{"formula": "amorphous In–Zn–O (32.3 at.% In, 9.6 at.% Zn and 58.1 at.% O)", "xc": "r2SCAN", "remark": "a learned potential made the glass", "static relative permittivity": 15.484}
{"formula": "amorphous Si–Zr–O–N (33.5 at.% Si, 5.5 at.% Zr, 27.5 at.% O and 33.6 at.% N)", "xc": "r2SCAN", "remark": "a learned potential made the glass", "static relative permittivity": 8.413}